DFT results

r2SCAN gives V12CoGe3 (space group Pmmm) an electron occupation of the 4p subshell per germanium atom of 3.3 and an occupied Ge 4p band centre relative to EF of -3.76 eV.